Calculated properties

| crystal | symmetry | case | method | remark | result |
|---|---|---|---|---|---|
| gaseous C2F5CH=CH2 | - | name: 3,3,4,4,4-pentafluoro-1-butene | G0W0@ωB97X-D3(BJ)//ωB97X-D3(BJ) | - | electron binding energy of occupied level 1, numbered downward from the highest with degenerate levels taken together 11.4 eV; electron binding energy of occupied level 2, numbered downward from the highest with degenerate levels taken together 13.2 eV; electron binding energy of occupied level 3, numbered downward from the highest with degenerate levels taken together 14.6 eV; electron binding energy of occupied level 4, numbered downward from the highest with degenerate levels taken together 15.5 eV; electron binding energy of occupied level 5, numbered downward from the highest with degenerate levels taken together 15.6 eV; electron binding energy of occupied level 6, numbered downward from the highest with degenerate levels taken together 15.8 eV |
| Si2N2O (disilicon dinitride oxide) | Cmc2_1 | F_O-F_O complex, charge -1, spin 1/2, about Cs symmetry, nucleus: N with 3 Si at 1.72 to 1.77 Å, 1.77 Å from the atom with the most spin, mean of 2 alike | r²SCAN on HSE06 geometries | this charge is never the stable one; in a test radical the isotropic part was over 25% off the all-electron value | a_iso(¹⁴N) 18.9 MHz; axial part b of the ¹⁴N hyperfine interaction (A∥ = a_iso + 2b) 1.71 MHz |
| reactant complex (RC) of the protolysis IrF6(g) + CH3SH(g) → Ir(CH3S)F5(g) + HF(g) | - | S = 3/2 | r²SCAN-D4//ωB97X-D3(BJ) | not checked against measurements; strong spin-orbit coupling is left out | enthalpy change from the free reactants at 298 K -39.0 kJ/mol |
| Rh(C2H4)2(acac) adsorbed on Rh(111) precovered with 1.3 acac per nm² | - | 1.57 nm² cell, acac: acetylacetonate | rev-vdW-DF2 | - | shortest bond from adsorbate Rh to surface Rh 3.02 angstrom; nearest surface Rh distance from adsorbate C 2.16 angstrom; nearest surface Rh distance from adsorbate O 2.10 angstrom; maximum Rh-C bond length within the adsorbate 2.13 angstrom; maximum C-C bond length within the adsorbate 1.51 angstrom; d_Rh–O of the adsorbed species 2.09 angstrom |
| amorphous InGaZnO4 surface at a coverage of 6.9 OH per nm² | - | Si atom (in C4H11O3Si; bonded to 3 O, and to O of the surface) of the adsorbed product of the step O-Si(OEt)3* + H2O → O-Si(OH)(OEt)2* + EtOH (earlier: Si(OEt)4 binds at O-H and loses OEt as EtOH), surface coverage 0.86 nm⁻² | r²SCAN+rVV10 | one small patch, and a learned potential made the glass; the surface is metastable, as it has a lower form; the product may have lower forms | d_min(Si–O) 1.63 angstrom; maximum bond distance r_max(Si–O) 1.64 angstrom; Si–O(surf) bond length 1.60 angstrom; height h above the top non-H atom of the adsorbate-free slab 0.6 angstrom |
| the gas-phase dissociative ionization e⁻ + SeMe(OSiMe3) → Se(OSiMe3)⁺ + CH3 + 2 e⁻ | - | - | PBE0-D3(BJ)//ωB97X-D3(BJ) | not checked against measurements | 0 K thermochemical limit for the reaction 10.50 eV |
| BaSnO3 (barium metastannate) | Pm-3m | cubic perovskite, uniaxial tensile stress along [111], all other stress components zero | r²SCAN | - | small-strain Young's modulus 256 GPa |
| Si dangling bond with three Si back-bonds in the presence of added NH2, near the HfO2/Si(001) interface | - | 0.7 Å deep in Si, interface 2, bottom Si(001)/HfO2 interface | HSE | one site in one model; shallow levels aren't counted; a lower structure may be missing; the passivant also bonds to other atoms; its depth differs with its charge | defect charge stable across the Si bandgap 0.00 e |
| ordered Hf0.5Zr0.5O2 | Pc | S_O defect, on the O sublattice with 2 Hf and 2 Zr neighbours, average bond length 2.19 Å, total magnetization 1 μB for q = +5 and 0 μB for q = +4, in a metastable structure at q = +4 | HISS | it has rearranged away from the named sites; one charge is never the lowest (negative U); an unsure charge correction; a lower structure may be missing | configuration-coordinate difference ΔQ between the q = +5 and q = +4 equilibrium geometries 6.83 amu^½ Å; largest atomic displacement between the +5 and +4 charge states 0.90 angstrom |
| SiH4* + Br* → SiH3* + HBr* at the Si-terminated (10-12) facet of NbSi2 with 6.5 Br per nm² already preadsorbed | - | periodic surface cell of 1.53 square nanometres | RPBE//rev-vdW-DF2 | not checked against measurements; the surface itself rearranges | ΔEr (each adsorbed species calculated separately) 0.49 eV |
| cleavage of iodine from surface-bound SiFI2, with SiFI and I both staying adsorbed, on Mo5Si3(110) terminated by silicon | - | - | rev-vdW-DF2 | further bonds break past the saddle | d(Si–I) at the transition state for the bond being cleaved 3.10 angstrom; abs(ν_imag) at the TS, rigid slab 57 cm⁻¹; net QTAIM charge on the adsorbate in the transition state -0.50 e; ZPE correction to Ea,fwd -0.01 eV |
| stibnite diantimony trisulfide | - | Ta_Sb defect, at the 4c position, 5 × S at ⟨d⟩ = 2.70 Å | DD-RSH-CAM | a lower state may be missing | full width at half maximum of the emission band at 300 K for hole capture at charge +1 0.32 eV |
| aqueous conversion of [Zr(C6H10NO4)(OH)(H2O)2] (capped trigonal prismatic, singlet, ligand bound by 2 alcohol O, 1 amine N and 1 carboxyl O) to [Zr(C6H11NO4)(OH)2(H2O)] (pentagonal bipyramidal, singlet, ligand bound by 1 alcohol O, 1 alcohol OH, 1 amine N and 1 carboxyl O, protonated at coordinated alcohol O) | - | balanced by liquid water; ligand, in any protonation state: bicinate | ωB97M-V/SMD//B3LYP-D4 with 12 explicit outer waters and a learned potential's vibrations | not checked against measurements; unsure by about 10 kJ/mol | standard free energy change ΔG° at 25 °C 16.0 kJ/mol |
| p(2×1)-O/W(110) (0.5 ML, threefold hollow) | - | Mo atom (in ClMoO2; bonded to 2 O and Cl, and to 2 W of the surface) of reacted MoO2Cl2 (split into ClMoO2 (on W) and Cl (on W)), surface coverage 0.88 nm⁻² | RPBE ΔSCF on r²SCAN+rVV10 geometries | its lab check passed, but had no case like this; its calibration, in a metal, may not carry over; other products may be lower; less sure for a transition metal in a compound | Mo 3d5/2 BE (vs. EF, one-point calibration to experiment) 228.86 eV |
| amorphous In-Ga-Zn-O (In:Ga:Zn = 1:3:6) | - | O vacancy with one H 2.8 Å away (charge 0; as H on metal; the missing O was bonded to 2 In, 1 Ga and 1 Zn; the metals nearest to the vacant site are In at 1.2 Å, Zn at 1.9 Å, Ga at 2.5 Å, In at 3.2 Å and Zn at 3.4 Å) | HSE | not checked against measurements; a learned potential made the glass; it may ionize in a larger cell | relative energy E_rel (zero at the mean of the two neighboring charge states, positive for a never-stable form) 1.35 eV |
| gaseous GeMe(OH)2 | - | name: dihydroxo(methyl)germanium | binary-encounter-Bethe (BEB) theory on Hartree-Fock orbitals with an ωB97M-V threshold | this method missed its lab check | maximum total electron ionization cross section σ_max 9.39 Å² |
| amorphous In-Ga-Zn-O (In:Ga:Zn = 5:1:6) | - | O atom (bonded to 2 In and 2 Zn at 1.92 to 2.31 Å), quenched sample no. 7, free of defects | HSE06 on r²SCAN geometries | such values missed their lab check; a learned potential made the glass | C_Q(¹⁷O) 2.91 MHz |
| fluorite ceric oxide | - | Gd_Ce defect | r²SCAN with HSE06 band edges | this method missed its lab check | most positive stable charge state 2 e; lower limit of the stable charge states -1 e |
| reaction 2 Co(tmeda)Cl2(g) + 13 AlH3(N(CH3)3)(g) → Co2Al9(s) + 4 AlCl(g) + 13 N(CH3)3(g) + 4 C2H4(g) + 4 HCN(g) + 51/2 H2(g) | - | tmeda: tetramethylethylenediamine | RPBE//rev-vdW-DF2 | this method missed its lab check, putting depositions too far uphill | electronic energy change of the reaction, ΔE 4.44 eV; thermodynamic driving force as ΔG of reaction at 200 °C, each gas at 1 bar -20.95 eV; thermodynamic driving force as ΔG of reaction at 300 °C, each gas at 1 bar -25.59 eV; thermodynamic driving force as ΔG of reaction at 400 °C, each gas at 1 bar -30.27 eV |
| bixbyite diindium trioxide | - | substitutional vanadium impurity at the indium site, charge +1, spin 1/2, on the In site with 6 O at a mean 2.19 Å, about C2 symmetry, nucleus: V with 6 O at 1.88 to 2.19 Å, part of the defect and with the most spin | PBEsol on HSE06 geometries | not checked against measurements | quadrupole coupling constant e²qQ/h for ⁵¹V -2.88 MHz |
| N-substituted CdTe (F-43m, 3.12% N occupancy on the Te site, 4.5×10²⁰ cm⁻³) | - | ordered neutral dopants, r2SCAN+rVV10 lattice parameters of the pristine host, spin-orbit coupling neglected | LAK on r²SCAN geometries | not checked against measurements | E(lowest split CBM level, doped) − E_CBM(undoped) -0.232 eV; spectral weight of the lowest CBM-derived level 84 %; shift of the second-lowest split CBM level upon doping 0.745 eV; spectral weight of the second-lowest level formed by splitting of the conduction band edge Ec 11 % |
| an N vacancy with added F near the interface of Si3N4 on the polar faces of Al0.25Ga0.75N | - | 3.9 Å into the Al0.25Ga0.75N from interface 1, the metal face, (0001), of Al0.25Ga0.75N against Si3N4 | HISS | one site in one model; not checked against measurements | final-minus-initial energy of the passivation reaction, exchanging atoms with molecular F2, at EF = Ev + Eg/2 of Al0.25Ga0.75N -4.55 eV; ΔE_pass for HF → 1/2 H2 passivation (exothermic < 0), EF at midgap of Al0.25Ga0.75N -1.51 eV |
| a single Fe adatom on Pd(100) | - | - | transition-state theory on PBEsol | the same calculation in r2SCAN+rVV10 missed its lab check on barriers | hopping rate per path in the easiest direction at 25 °C 2.3e-07 s⁻¹; hopping rate per path in the easiest direction at 100 °C 0.0017 s⁻¹; hopping rate per path in the easiest direction at 250 °C 44 s⁻¹; hopping rate per path in the easiest direction at 400 °C 12000 s⁻¹ |
| ZnEt2 adsorbed on AlN(0001), with three F for every four top Al atoms | - | coverage 1.00 per nm², reacted: split into ZnC2H5 (on F) and C2H5 (on Al), 1 Zn-C bond opened | HSE06-D3//r²SCAN+rVV10 | not checked against measurements; the slab has an unscreened polarization field; other products may be lower | reactive chemisorption energy, gas-phase reference (negative = exothermic) -3.34 eV |